{"compound": "Cu2ZrO3", "space_group": "Pnna", "method": "r²SCAN", "density [g/cm³]": 6.14, "formation energy ΔEcp relative to the most competing phases [meV/atom]": 137, "energy of cohesion [eV/atom]": 5.66}
{"compound": "Sr2MnOS3", "space_group": "P21", "method": "r²SCAN", "ΔHf [eV/atom]": -2.00}
{"compound": "NaInSnO4", "space_group": "Pmc21", "method": "HSE", "calculated energy gap [eV]": 3.37}
{"compound": "Sc2SiAs", "space_group": "Cmcm", "system": "no spin", "method": "r²SCAN", "ΔHf [eV/atom]": -1.20}
{"compound": "(211) PdPt7 surface", "space_group": "Fm-3m", "method": "r²SCAN", "surface energy σ [J m-2]": 1.89}
{"compound": "spinel MgSc2Se4", "space_group": "Fd-3m", "system": "(100) surface", "method": "r²SCAN+rVV10", "remark": "may be polar", "surface energy σ [J m-2]": 0.84}
{"compound": "S6O18", "space_group": "P-1", "method": "r²SCAN+D4", "calculated smallest direct band-gap energy Eg,dir [eV]": 6.14}
{"compound": "LiFe(SO4)F", "space_group": "P21/c", "method": "r²SCAN+U", "max. atomic moment [μB]": 3.31, "Js [T]": 0.00, "min(E_non-FM) − EFM [meV per magnetic atom]": -2}
{"compound": "CaCO3", "space_group": "R3m", "method": "r²SCAN", "bulk elastic modulus [GPa]": 67, "lab value": "CaCO3 (calcite, R-3c): bulk modulus 73.2 GPa"}
{"compound": "(11-20) AlSi3C3N surface", "space_group": "R3m", "method": "r²SCAN", "ionization potential (IP) [eV]": 5.16}
{"compound": "Mn2Fe2OsF15", "space_group": "P21/c", "method": "r²SCAN+U", "modulus of rigidity [GPa]": 21, "tensile modulus [GPa]": 47}
{"compound": "Ir3Te", "space_group": "P4/nmm", "method": "r²SCAN", "density [g/cm³]": 14.78, "formation energy ΔEcp relative to the most competing phases [meV/atom]": 129, "energy of cohesion [eV/atom]": 5.91, "DOS at the Fermi level [per eV per atom]": 0.85}
{"compound": "Y2MoO5", "space_group": "P2/m", "method": "r²SCAN", "volume per atom [A^3/atom]": 13.2}
{"compound": "Dy3CuSiS7", "space_group": "P63", "method": "r²SCANh", "volume per atom [A^3/atom]": 19.9}
{"compound": "Cs3MgInSn3", "space_group": "Pnma", "method": "r²SCAN", "magnetization M [μB per atom]": 0.00}
{"compound": "FePt2Cu", "space_group": "I4/mmm", "method": "r²SCAN", "ΔHf [eV/atom]": -0.33}